MS-B86bl predicts that SrY2Ag2Au (space group I4mm) has an electronic DOS in a window of about ±0.4 eV centered on the Fermi energy of 0.668 states/eV per atom.
PBEsol gives rhombohedral HgBe₃S₃Se (space group R3m, #160) (-1% uniaxial strain along [11-20]) (remark: doubtful) a mean electronic dielectric constant ε_∞ of 6.634 and a polarization-averaged long-wavelength refractive index of 2.576.
PBEsol predicts that BaRuFeSe6 (space group P312) has an electronic DOS in a window of about ±0.2 eV centered on the Fermi energy of 0.560 states/eV per atom, a degree of spin polarisation around E_F of 5.42 %, an elastic stiffness coefficient c11 of 71.76 GPa, an elastic stiffness coefficient c12 of 60.25 GPa, an elastic stiffness coefficient c13 of 43.49 GPa and an elastic stiffness coefficient c33 of 60.85 GPa.
PBEsol gives orthorhombic MnAu₅ (space group Cmmm, #65) an electronic DOS in a window of about ±0.2 eV centered on the Fermi energy of 0.372 states/eV per atom, a degree of spin polarisation around E_F of -25.41 %, a Voigt–Reuss–Hill shear modulus of 30.26 GPa, an isotropic Young's modulus in the Voigt–Reuss–Hill (VRH) scheme of 85.49 GPa, a highest spin magnetic moment among all atomic sites of 4.114 μB and a VRH Poisson's ratio of 0.412.